Simulation summary

formula  symmetry  case  theory  result
MgTlBi  Pnma  (100) surface  RPBE  Cl adsorption energy (RPBE) -1.03 eV
ZnAl (102)  P4/nmm  -  RPBE  Cl adsorption energy (RPBE) -1.06 eV; RPBE E_ad(OH) -0.72 eV; RPBE adsorption energy difference ΔE_Cl − ΔE_OH -0.34 eV
Ni6Sn2GeSi (0001)  P-6m2  -  RPBE  Cl adsorption energy (RPBE) -0.89 eV; RPBE E_ad(OH) 0.23 eV; RPBE adsorption energy difference ΔE_Cl − ΔE_OH -1.13 eV
UAl3Si (010)  Cmmm  -  RPBE  Cl adsorption energy (RPBE) -1.55 eV; RPBE E_ad(OH) -1.24 eV; RPBE adsorption energy difference ΔE_Cl − ΔE_OH -0.31 eV
pyrite-type NiAs2  Pa-3  (100) surface  RPBE  Cl adsorption energy (RPBE) -0.11 eV
Mn3GaAl5Ge  Cmcm  (010) surface  RPBE  Cl adsorption energy (RPBE) -0.71 eV
B2 CoAl (100)  Pm-3m  -  RPBE  Cl adsorption energy (RPBE) -1.30 eV; RPBE E_ad(OH) -1.02 eV; RPBE adsorption energy difference ΔE_Cl − ΔE_OH -0.28 eV
Ti4MoSn3 (0001)  P-31m  -  RPBE  Cl adsorption energy (RPBE) -2.16 eV; RPBE E_ad(OH) -2.12 eV; RPBE adsorption energy difference ΔE_Cl − ΔE_OH -0.03 eV